First-principles data

r2SCAN meta-GGA run on O4 S3 Sc4 (Amm2, #38) finished: maximum thickness-shear electromechanical coupling coefficient k² = 23.6 %, maximum clamped-film piezoelectric constant e31,f = 2.47 C/m², energy-harvesting figure of merit FOM_max = 18.4 GPa
r2SCAN meta-GGA run on magnesium aluminate (Cmcm, #63) finished: centre of the most intense infrared absorption band = 459 cm-1, absolute infrared intensity of the most intense band = 1151 km/mol, total integrated IR intensity = 5403 km/mol, highest polar LO phonon frequency = 872 cm-1
r2SCAN meta-GGA run on Cu3PO4 (P-3m1) finished: phonon cutoff frequency = 1084 cm-1, frequency of the highest longitudinal optical (LO) mode at the Γ point = 1084 cm-1, average phonon frequency = 364 cm-1, TD derived from the average phonon frequency = 699 K, largest frequency gap in the phonon band structure = 361 cm-1, zero-point vibrational energy = 67.8 meV atom⁻¹
r²SCAN+rVV10 run on P2 Se1 (P2_1/m, #11), at 600 K finished: median group velocity of heat-carrying phonons along the direction of lowest thermal conductivity = 1.5 km s⁻¹, τ_median of heat carriers along the axis of smallest κ = 28 ps
HSE06 + spin-orbit coupling run on Ag2 Cd1 S3 Se1 Sn1 (Cm, #8), holes finished: peak relaxation-time-normalized power factor at 300 K with S at least 100 μV K⁻¹ in absolute value = 9.3 ×10¹⁰ W/(m K² s)
r2SCAN meta-GGA run on Ge2 O7 Sr2 Zn1 (P-42_1m, #113) finished: largest longitudinal component of the piezoelectric stress tensor in any direction = 0.08 C/m², maximum longitudinal piezoelectric strain coefficient = 1.3 pC/N, maximum shear piezoelectric coefficient d = 3.8 pC/N, absolute value of the hydrostatic piezoelectric modulus dh = 0.0 pC/N, longitudinal g_max = 16.1 mV m/N, largest squared electromechanical coupling coefficient for thickness vibration = 0.1 %
r2SCAN meta-GGA run on TbRhSn (P-62m) finished: ωp = 3.3 eV, ⟨v_F²⟩^(1/2) = 0.40 ×10⁶ m/s, density of states at the Fermi level for both spins = 0.56 per eV per atom, λ = 0.68, transport electron-phonon coupling constant = 0.92, energy below which phonons contribute 50% of the transport coupling constant λtr = 3.6 meV
r²SCAN+U run on Co1 La2 Ni1 O6 (R-3, #148) finished: constant-volume specific heat capacity at 298 K = 0.410 J g⁻¹ K⁻¹
r²SCAN + spin-orbit coupling run on S4 Sb1 Tl3 (P-1, #2) finished: intrinsic conductivity normalised by the relaxation time τ at 900 K = 0.00084 ×10¹⁸ per Ω m s
r²SCAN+rVV10 run on C2H12ClNNa2O8P2 (P2_1/m, #11) (remark: without LO-TO splitting) finished: highest optical phonon frequency at Γ = 3690 cm-1
HSE06 + spin-orbit coupling run on C14H24Ag2F4O4S4 (P-1, #2), holes finished: S at carrier concentration 1e+18 cm⁻³ and T = 900 K = 735 μV K⁻¹, S at carrier concentration 1e+19 cm⁻³ and T = 900 K = 537 μV K⁻¹, S at carrier concentration 1e+20 cm⁻³ and T = 900 K = 338 μV K⁻¹, S at carrier concentration 1e+21 cm⁻³ and T = 900 K = 136 μV K⁻¹
r2SCAN meta-GGA run on YbTaO4 (P2/c), at 600 K finished: phonon thermal conductivity (κph) = 3.3 W/m-K, lattice thermal conductivity κ_pure of isotopically pure material = 3.3 W/m-K, lattice thermal conductivity of a polycrystal with 100 nm grains = 2.8 W/m-K, lattice thermal diffusivity = 1.0 mm²/s, isochoric heat capacity per unit volume = 3.22 MJ/(m³ K), heat-capacity-weighted anharmonic linewidth-to-frequency ratio in percent = 4.4
r2SCAN meta-GGA run on Ca3RuO6 (P21/c), at 600 K finished: phonon thermal conductivity along the a axis = 1.9 W/m-K, LTC along the b-axis = 1.7 W/m-K, c-axis lattice thermal conductivity = 1.9 W/m-K
r²SCAN+U run on Tm2Mn2O7 (Fd-3m), at 600 K finished: phonon thermal conductivity (κph) = 2.5 W/m-K, lattice thermal conductivity κ_pure of isotopically pure material = 2.5 W/m-K, lattice thermal conductivity of a polycrystal with 100 nm grains = 2.0 W/m-K, lattice thermal diffusivity = 0.70 mm²/s, isochoric heat capacity per unit volume = 3.55 MJ/(m³ K), heat-capacity-weighted anharmonic linewidth-to-frequency ratio in percent = 5.5
HSE06 + spin-orbit coupling run on CaAl2TiO6 (C2/c), electrons (remark: The electrons are so heavy that they may hop rather than move in bands, which the calculation assumes) finished: S at carrier concentration 1e+18 cm⁻³ and T = 300 K = -763 μV K⁻¹, S at carrier concentration 1e+19 cm⁻³ and T = 300 K = -564 μV K⁻¹, S at carrier concentration 1e+20 cm⁻³ and T = 300 K = -368 μV K⁻¹, S at carrier concentration 1e+21 cm⁻³ and T = 300 K = -183 μV K⁻¹
r²SCAN+U run on Ba1 Mn2 O6 Sr1 (P6_3/mmc, #194) (remark: without LO-TO splitting) finished: highest optical phonon frequency at Γ = 771 cm-1
r2SCAN meta-GGA run on C1 La1 N2 O2 Y1 (P3m1, #156) finished: first moment of the normalized lanthanum partial phonon density of states = 151 cm-1, first moment of the normalized yttrium partial phonon density of states = 179 cm-1, first moment of the normalized carbon partial phonon density of states = 845 cm-1, first moment of the normalized oxygen partial phonon density of states = 397 cm-1, first moment of the normalized nitrogen partial phonon density of states = 539 cm-1
r²SCAN + spin-orbit coupling run on Cd2 Cu1 In1 S4 (I-42m, #121), electrons (remark: The undoped crystal's own electrons and holes change the coefficient by 10 μV/K or more up to 10¹⁸ per cm³ at 900 K, and the second set's often at heavier doping and lower temperature too. Those values hang on the gap, and on giving electrons and holes the same relaxation time. r2SCAN usually makes a gap too narrow. HSE06 gives these bands a gap of 1.47 eV) finished: S at carrier concentration 1e+18 cm⁻³ and T = 300 K = -224 μV K⁻¹, S at carrier concentration 1e+19 cm⁻³ and T = 300 K = -80 μV K⁻¹, S at carrier concentration 1e+20 cm⁻³ and T = 300 K = -25 μV K⁻¹
r2SCAN meta-GGA run on Bi2 In1 O6 Sc1 (R3, #146), at 300 K finished: phonon thermal conductivity along the a axis = 3.2 W/m-K, LTC along the b-axis = 3.2 W/m-K, c-axis lattice thermal conductivity = 3.2 W/m-K
r²SCAN+U run on CaMgNiF6 (P-31c) finished: root-mean-square displacement of Ca along one axis at 298 K = 0.085 angstrom, root-mean-square displacement of Mg along one axis at 298 K = 0.087 angstrom, root-mean-square displacement of Ni along one axis at 298 K = 0.082 angstrom, root-mean-square displacement of F along one axis at 298 K = 0.106 angstrom
r²SCAN+rVV10 run on MgSe (R-3m) (remark: has imaginary modes) finished: softest phonon mode frequency (negative if unstable) = -15 cm-1, phonon cutoff frequency = 365 cm-1, frequency of the highest longitudinal optical (LO) mode at the Γ point = 365 cm-1
r2SCAN meta-GGA run on hexagonal perovskite Ba5Ta4O15 finished: pressure shift rate of the highest-frequency vibrational mode = 4.5 cm-1/GPa, −∂ln ν/∂ln V for the topmost phonon mode = 0.66, min. Grüneisen γ (modes ≥ 50 cm-1) = 0.34, bulk modulus (K) = 126 GPa
r2SCAN meta-GGA run on C2 La1 Na1 O6 (Pmc2_1, #26) finished: mean on-site interatomic force constant (IFC) for Na = 55 N/m, mean on-site interatomic force constant (IFC) for La = 188 N/m, mean on-site interatomic force constant (IFC) for C = 896 N/m, mean on-site interatomic force constant (IFC) for O = 386 N/m
r2SCAN meta-GGA run on Hg2GeSiP4 (I-4) finished: elastic stiffness constant C11 = 120 GPa, elastic stiffness constant C12 = 58.0 GPa, elastic stiffness constant C13 = 62.6 GPa, elastic stiffness constant C33 = 112 GPa, elastic stiffness constant C44 = 56.7 GPa, elastic stiffness constant C66 = 57.2 GPa